Simulation summary

B2GP-PLYP-D3(BJ)//ωB97X-D3(BJ) gives gaseous PH2(NiPr2) (name: (diisopropylamino)phosphine) (remark: not checked against measurements; the ion is at best metastable) an adiabatic ionisation potential (AIP) of 7.37 eV.
HSE06 gives Zn on Al's site next to interstitial H in wurtzite AlN [P63mc] (charge -1, spin 1/2, about Cs symmetry, nucleus: Al with 4 N at 1.88 to 1.91 Å and 1 H at 1.96 Å, 1.96 Å from the atom with the most spin, mean of 2 alike) (remark: this charge is never the stable one) a ²⁷Al CQ of -1.96 MHz, a ηQ of 0.28, a net spin within the atom's Voronoi cell of 0.004 electrons, a local s-channel spin population (PAW-sphere projection) of -0.002 electrons, a p contribution to the site's PAW-sphere spin magnetisation of -0.002 electrons and an atomic d spin population ρd (PAW sphere) of 0.007 electrons.
HSE06 ΔSCF on r²SCAN+rVV10 geometries predicts that an O atom (in Cl2HO3Si; bonded to 2 O) of the adsorbed product of the step O-SiHCl2* + O3 → O-SiCl2(OOOH)* (earlier: SiHCl3 binds at O-H and loses Cl as HCl) on α-cristobalite SiO2(101) surface with 4.9 single silanol groups per nm² (coverage 0.61 per nm²) (remark: its lab check passed, but had no case like this; the product may have lower forms; less sure, as electrons probably drifted into a level that the hole pulls down) has a BE(O 1s) relative to E_vac of the surface prior to adsorption (single-line experimental calibration) of 541.28 eV and an O 1s BE shift from the substrate signal of 3.33 eV.
r²SCAN predicts that an extra Br atom in amorphous TaN (mean over cells, most stable site half filled in equilibrium with ideal Br2 gas) (remark: not checked against measurements; a site's energy may be too low, if the glass itself settled; a most stable site has a host atom moved to another place, and a lower one may have been missed; a cell of the glass isn't fully settled; a learned potential made the glass) has a log₁₀[p_gas(25 °C)/bar] of 17.0, a log₁₀[p_gas(100 °C)/bar] of 15.5 and a log₁₀[p_gas(400 °C)/bar] of 12.7.
r²SCAN+rVV10 predicts that the ligand transfer F* + Sn(acac)2 → acac* + SnF(acac), which hands acac to a top Hf atom (originally bonded to 5 F and 1 O) on amorphous HfO2 with 6.7 F per nm² (1.19 nm² cell) (remark: this method missed its lab check on barriers; a higher saddle may lie on the way; a lower path may exist; one patch of a glass that a learned potential made; the saddle may be that of another motion; the surface is metastable, as it has a lower form) has an activation energy Ea, referenced to the adsorbed state of 0.59 eV, an energy of the TS referenced to the separated reactants of -1.06 eV and an Ea,rev (from an intermediate) of 0.66 eV.
r²SCAN+rVV10 predicts that Ruddlesden-Popper Sr4Ti3O10 with 1 Sr replaced by Pb per 2 formula units (stress-free, space group P1, the ideal Ruddlesden-Popper cell's axes a ≤ b) (remark: not checked against measurements; the cell is polar, so this may be a frozen ferroelectric's response; includes local shifts around the defects) has an ionic polarization calculated from formal charges of 5.9 μC/cm².
r²SCAN gives a substitutional N impurity at the As site complexed with a substitutional S impurity at the As site (NAs–SAs) in zinc blende gallium(III) arsenide [F-43m, #216] (charge +1, Cs symmetry) (remark: the cell may be too small) an average N–Ga bond length (4 bonds of the defect N, 64-site supercell, single k-point) of 2.083 Å, an average S–Ga bond length (3 bonds of the defect S, 64-site supercell, single k-point) of 2.479 Å and a total magnetic moment (spin contribution) of 0 Bohr magnetons.
r²SCAN+rVV10 predicts that the ligand transfer Cl* + Hacnac → acnac* + HCl (acnac = 4-iminopent-2-en-2-olate), which hands acnac to a top Mg atom (originally bonded to 5 Cl) on MgCl2(10-14) slab (1.56 nm² cell) has an interatomic O-Mg distance in the activated complex (bond made by the reaction) of 1.94 Å, an interatomic H-Cl distance in the activated complex (bond made by the reaction) of 1.30 Å, a hydrogen-nitrogen distance in the transition-state geometry, for the bond that breaks of 2.10 Å, a Cl-Mg distance at the transition state, a bond that the reaction breaks, shorter of two of 2.74 Å, a Cl–Mg distance at the saddle point, longer of two bonds broken by the reaction of 3.15 Å and a lower-bound estimate of the imaginary harmonic frequency at the transition state of 308 1/cm.
r²SCAN + T-matrix and Boltzmann transport gives a substitutional Ti impurity at the Mg site (TiMg) in magnesia (MgO) [Fm-3m, #225] (charge +1, 1 unpaired electron, no free-carrier scattering, 1e20 defects/cm³) (remark: this method missed its lab check on dopants that give free carriers; the defect's scattering is probably a little low; leaves out scattering by the defect's spin or reorientation) an average rate of phonon scattering by defects at 2 THz from bond-stiffness changes alone of 0.073 ns⁻¹, an average rate of phonon scattering by defects at 3 THz from bond-stiffness changes alone of 0.32 ns⁻¹, an average rate of phonon scattering by defects at 4 THz from bond-stiffness changes alone of 0.88 ns⁻¹, an average rate of phonon scattering by defects at 6 THz from bond-stiffness changes alone of 3.9 ns⁻¹, an average rate of phonon scattering by defects at 8 THz from bond-stiffness changes alone of 24 ns⁻¹ and an average rate of phonon scattering by defects at 12 THz from bond-stiffness changes alone of 110 ns⁻¹.
rev-vdW-DF2 predicts that Si2H6 adsorbed on Rh(111) precovered with 1.3 hfac per nm² (1.57 nm² cell, hfac: hexafluoroacetylacetonate) (remark: this method missed its lab check on clean surfaces; it may split as it lands) has an Ead (negative = bound) of -0.22 eV.
PBEsol ΔSCF on r²SCAN+rVV10 geometries gives a C atom (in C2H6Al; bonded to 3 H and Al; C-Al 1.95 Å) of the adsorbed product of the step O-H* + AlMe3 → O-AlMe2* + CH4 on anatase TiO2(001) hydroxylated to 4.7 terminal OH groups/nm² (coverage 0.78 per nm²) (remark: not checked against measurements; the real surface's full reconstruction is left out; the product may have lower forms) a C 1s CLS (reference: C bonded to 3 H and Al in TMAl gas) of -1.45 eV.
r²SCAN predicts that substitutional V on the Al sublattice at an anti-phase boundary on (112) in nickel monoaluminide (NiAl) [Pm-3m, #221] (with a shift of 1/2[11-1]) (remark: not checked against measurements; the guest's magnetic state differs between sites) has a segregation energy at the site closest to the fault plane (negative = bound) of -0.361 eV.